Compound	Symmetry	Case	Method	Remark	Result
antipolar orthorhombic Pbca HfO<sub>2</sub> with 3.12% uncompensated O vacancies on the O sites	-	clamping: polar-phase (111) plane at 0% biaxial strain, orientation: lowest in energy for this phase, cell: Hf<sub>32</sub>O<sub>62</sub>	r2SCAN+rVV10	-	mean Bader net atomic charge on hafnium 2.65 e; mean Bader net atomic charge on oxygen -1.37 e
C<sub>2</sub>H<sub>4</sub> on Hf/N-terminated HfN(100)	-	-	RPBE//rev-vdW-DF2	the same calculation in rev-vdW-DF2 missed its lab check on binding energies	harmonic-oscillator adsorption free energy at 10 Pa, 200 °C 0.61 eV; harmonic-oscillator adsorption free energy at 10 Pa, 300 °C 0.85 eV; harmonic-oscillator adsorption free energy at 10 Pa, 400 °C 1.09 eV
H interstitial in 10:1:1 (In:Ga:Zn) amorphous In-Ga-Zn oxide	-	structure 7, 177 atoms per cell	DD-PBE0 + transition-state theory with r2SCAN prefactors	a learned potential made the glass; the activation energy is too high, to judge by measurements	activation energy for defect diffusion (charge +1, 100–400 °C) 1.19 eV; log D<sub>0</sub> (base 10, D<sub>0</sub> in cm²/s) from the Arrhenius relation D = D<sub>0</sub> exp(-E<sub>a</sub>/kT), q = +1, 100 to 400 °C -0.8
GaAs (F-43m) with 6.25% of the As atoms replaced by Sn (1.4×10²¹ cm⁻³)	-	neutral dopants arranged periodically, fixed undoped r2SCAN cell, without spin-orbit interaction	DFT (r2SCAN)	not checked against measurements	valence band edge shift due to doping (lowest split component) -0.692 eV; spectral weight w of the lowest-lying state split from the VB edge 17 %; energy shift upon doping of the second-lowest component of the split valence band maximum 0.346 eV; spectral weight w of the second-lowest-lying state split from the VB edge 81 %
Rh(hfac)(CO)<sub>2</sub>* → Rh(CF<sub>3</sub>C(O)CC(CF<sub>3</sub>)O)(CO)<sub>2</sub>* + H* on Rh(211) at 5.6 Al per nm² precoverage	-	1.78 nm² cell, hfac: hexafluoroacetylacetonate	harmonic transition-state theory on r2SCAN+rVV10//rev-vdW-DF2	the same calculation in rev-vdW-DF2 missed its lab check on clean surfaces' barriers; the barrier may be too low, as DFT didn't follow the whole path; the slab's lower magnetic state isn't used; may be too fast, as any rise to the separated fragments isn't counted	log10 of the fraction of gas-phase collisions with the surface that lead to reaction at 300 °C 0.0
m-hafnium oxide	-	Li<sub>i</sub>–Ti<sub>Hf</sub> pair, charge -1, spin 1, about C1 symmetry, nucleus: Hf with 7 O at 2.06 to 2.25 Å, 3.53 Å from the atom with the most spin	hybrid DFT (HSE06)	hardly checked against measurements for such a metal; the isotropic part lacks core polarization	smallest-magnitude principal value of the ¹⁷⁷Hf hyperfine tensor 3.63 MHz; intermediate-magnitude principal value of the ¹⁷⁷Hf hyperfine tensor 3.88 MHz; ¹⁷⁷Hf HFC principal value A<sub>ii</sub> (greatest in magnitude) 3.99 MHz
a-In-Ga-O (cation ratio In:Ga = 2:1)	-	O atom (bonded to 4 In; 2.77 Å from the defect) at interstitial H (charge -1; as H on metal; nearest metals In at 1.8 Å, In at 1.8 Å, Ga at 3.0 Å, Ga at 3.1 Å and In at 3.3 Å)	HSE06 on r2SCAN geometries	such values missed their lab check; a learned potential made the glass; usually not the lowest form at this charge	oxygen-17 quadrupolar coupling C_Q 3.20 MHz
amorphous In-Zn oxide (In:Zn = 1:2)	-	O atom (of a hydroxyl; neighbours Zn at 2.05 Å (which has 4 O), Zn at 2.10 Å (5 O), In at 2.30 Å (6 O); H at 0.969 Å; 0.97 Å from the defect) at interstitial H (charge +1; as a hydroxyl; nearest metals Zn at 2.4 Å, Zn at 2.5 Å, Zn at 2.6 Å, Zn at 2.7 Å and In at 2.7 Å), 1 eV broadening, energy scale calibrated to ZnO's measured peak	r2SCAN with half a core hole	such values missed their lab check; a learned potential made the glass	oxygen K-edge photoabsorption onset (defined by σ reaching 0.25 Mb) 533.42 eV; absorption-weighted mean photon energy ⟨E⟩ at the O K edge from 528 to 548 eV 539.95 eV; O K-edge NEXAFS peak position (1st of 4) 535.1 eV; energy position of oxygen K-edge XANES peak 2 of 4 539.4 eV; O K-edge XANES peak position (peak 3 of 4) 543.5 eV; location of the 4th of 4 maxima in the O K-edge absorption cross-section 546.0 eV
V-substituted SiGe (F-43m, 3.12% V occupancy on the Si site, 7.3×10²⁰ cm⁻³)	-	ordered alloy, neutral dopants in a periodic supercell, undoped r2SCAN lattice parameters, without SOC	HSE06 on r2SCAN geometries	not checked against measurements	Fermi level position below the VBM in a rigid-band model of the undoped host with the same number of holes 0.291 eV; density of states at the Fermi energy for a rigid-band model of the pristine host with equal hole density 4e+21 per eV per cm³
wurtzite AlN	P63mc	C on N's site next to C on N's site, charge +3, spin 1/2, about Cs symmetry, nucleus: Al with 3 N at 1.85 to 1.86 Å and 2 C at 2.05 to 2.30 Å, 2.05 Å from the atom with the most spin	r2SCAN on HSE06 geometries	the isotropic part lacks core polarization	²⁷Al Fermi contact coupling A<sub>iso</sub> 98.3 MHz; ²⁷Al anisotropic hyperfine constant b (A∥ = a + 2b) 9.01 MHz
Hf_Mo in MoSi<sub>2</sub>(110) (tetragonal, Mo/Si termination, site depth 4.6 Å)	-	-	RPBE on rescaled rev-vdW-DF2 geometries	the same calculation in rev-vdW-DF2 missed its lab check on pure metals	E<sub>f</sub>(Hf_Mo) with respect to solid Hf and Mo 1.06 eV
adsorbate-free Mo(110)	-	band of the rock of CH3 bonded to C (4 modes per cell) at the reacting site after the step Ru(dmbd)(CO)3 → Ru(dmbd)(CO)2* + CO* (dmbd = 2,3-dimethylbutadiene), cell area 1.1 nm²	r2SCAN+rVV10	the product may have lower forms	proportion of the band due to the named motion 62 %
elementary step MoCl<sub>4</sub>(ads) + H(ads) → MoCl<sub>3</sub>(ads) + HCl(ads) on the Si-terminated (110) surface of Mo<sub>5</sub>Si<sub>3</sub>	-	-	RPBE//rev-vdW-DF2	a bond is so stretched that an adsorbate may be little more than its pieces; the barrier may be far too high, as the path may not begin at the reactant's lowest pose; the path may not begin at the reactant's pose; only an estimate, as no saddle converged; further bonds break past the saddle	barrier height from the separately adsorbed reactants 2.22 eV
TiN(100) (clean surface)	-	surface Ti atom (bonded to 5 N, and to C of the adsorbate; 0.1 Å above the adsorbate-free surface's top heavy atom) beside the adsorbed product of the step AlMe2(OiPr) → AlMe(OiPr)* + Me*, adsorbate coverage of 0.86 per nm²	PBEsol ΔSCF on r2SCAN+rVV10 geometries	its lab check passed, but had no case like this; the program warned about the relaxation's electronic state; the product may have lower forms	Ti 2p3/2 BE shift from the substrate signal 0.19 eV
CuAl	C2/m	randomly placed N atoms on Cu sites, 6.0 per 100 lattice sites, or 12% of the Cu sites, atoms at rest, averaged over directions	r2SCAN + Kubo-Greenwood on PBEsol geometries	the lattice partly rebuilt itself on relaxing	residual resistivity ρ<sub>0</sub> 103 μΩ-cm; residual resistivity per unit defect concentration 17 μΩ cm per % of sites
rhombohedral barium titanate	R3m	W<sub>i</sub> center	DD-RSH-CAM	a lower state may be missing; spin-orbit coupling matters here, and is left out; less sure for a partly filled d or f shell; an unsure finite-size correction; the guest may have taken a host atom's site; this method missed its lab check	(6+/5+) transition level above the valence band 2.57 eV; (6+/5+) transition level below the conduction band 2.62 eV